{"formula": "Mo2ScN4", "sg": "P63/mmc", "xc": "r²SCAN", "crystallographic density Dx [g/cm3]": 6.92, "energy of cohesion [eV atom⁻¹]": 5.78, "electronic DOS g(EF) [per eV per atom]": 0.638}
{"formula": "NaCl-type RuH", "xc": "r²SCAN", "crystallographic density Dx [g/cm3]": 10.85, "energy relative to the most stable decomposition products [meV atom⁻¹]": 144, "energy of cohesion [eV atom⁻¹]": 4.17, "electronic DOS g(EF) [per eV per atom]": 0.54}
{"formula": "CuGe7V8O32", "sg": "Cm", "xc": "r²SCAN+U", "crystallographic density Dx [g/cm3]": 5.35, "energy relative to the most stable decomposition products [meV atom⁻¹]": 26}
{"formula": "SrAl12O19", "sg": "P63/mmc", "xc": "r²SCAN", "crystallographic density Dx [g/cm3]": 4.03, "energy relative to the most stable decomposition products [meV atom⁻¹]": -5, "energy of cohesion [eV atom⁻¹]": 6.41}
{"formula": "Zn11Rb8GeS16", "sg": "C2", "xc": "r²SCAN", "crystallographic density Dx [g/cm3]": 3.75, "energy relative to the most stable decomposition products [meV atom⁻¹]": 36, "energy of cohesion [eV atom⁻¹]": 3.13}
{"formula": "NbCd2HoO6", "sg": "P21", "xc": "r²SCAN", "crystallographic density Dx [g/cm3]": 7.59, "energy relative to the most stable decomposition products [meV atom⁻¹]": 35}
{"formula": "Y3AsS3", "sg": "I4132", "xc": "r²SCAN", "crystallographic density Dx [g/cm3]": 4.02, "energy relative to the most stable decomposition products [meV atom⁻¹]": 19, "energy of cohesion [eV atom⁻¹]": 5.66}
{"formula": "MoFeLaSrO6", "sg": "P21/c", "xc": "r²SCAN", "crystallographic density Dx [g/cm3]": 6.33, "energy of cohesion [eV atom⁻¹]": 6.01, "electronic DOS g(EF) [per eV per atom]": 0.265}
{"formula": "Fe4SiBi2", "sg": "I4/mcm", "xc": "r²SCAN", "crystallographic density Dx [g/cm3]": 9.34, "energy of cohesion [eV atom⁻¹]": 3.76, "electronic DOS g(EF) [per eV per atom]": 0.714}
{"formula": "Zn3Mg9As4Te6", "sg": "P3m1", "xc": "r²SCAN+rVV10", "crystallographic density Dx [g/cm3]": 4.88, "energy relative to the most stable decomposition products [meV atom⁻¹]": 18, "energy of cohesion [eV atom⁻¹]": 2.99}
{"formula": "CuPt-ordered InGaP2", "sg": "R3m", "xc": "r²SCAN+rVV10", "crystallographic density Dx [g/cm3]": 4.50, "energy relative to the most stable decomposition products [meV atom⁻¹]": 41, "energy of cohesion [eV atom⁻¹]": 3.59}
{"formula": "SnPdNa", "sg": "Pnma", "xc": "r²SCAN", "crystallographic density Dx [g/cm3]": 6.31, "energy relative to the most stable decomposition products [meV atom⁻¹]": -20, "energy of cohesion [eV atom⁻¹]": 3.25, "electronic DOS g(EF) [per eV per atom]": 0.31}
{"formula": "InIr2Ca2", "sg": "Immm", "xc": "r²SCAN", "crystallographic density Dx [g/cm3]": 8.75, "energy relative to the most stable decomposition products [meV atom⁻¹]": 12, "energy of cohesion [eV atom⁻¹]": 4.71, "electronic DOS g(EF) [per eV per atom]": 0.36}
{"formula": "Al3GaFe4", "sg": "Pmmm", "xc": "r²SCAN", "crystallographic density Dx [g/cm3]": 6.08, "energy relative to the most stable decomposition products [meV atom⁻¹]": -4, "energy of cohesion [eV atom⁻¹]": 4.26, "electronic DOS g(EF) [per eV per atom]": 0.22}
{"formula": "Ga4ZnCo2Ge", "sg": "P2", "xc": "r²SCAN+rVV10", "crystallographic density Dx [g/cm3]": 7.42, "energy relative to the most stable decomposition products [meV atom⁻¹]": 36, "energy of cohesion [eV atom⁻¹]": 3.62, "electronic DOS g(EF) [per eV per atom]": 0.17}
{"formula": "Tl2Pt3", "sg": "P63/mmc", "xc": "r²SCAN", "crystallographic density Dx [g/cm3]": 13.76, "energy relative to the most stable decomposition products [meV atom⁻¹]": 189, "energy of cohesion [eV atom⁻¹]": 4.21, "electronic DOS g(EF) [per eV per atom]": 0.62}